According to DD-PBE0 on HSE06 geometries, the point defect Fe(Al) in α-Al₂O₃ (space group R3̄c) (charge -2, spin 3/2, about C3 symmetry, nucleus: Al with 6 O at 1.83 to 1.99 Å, 3.38 Å from the atom with the most spin, mean of 3 alike) has an e²qQ/h of ²⁷Al of -7.30 MHz and a site spin magnetisation (Voronoi-cell integration) of 0.001 electrons.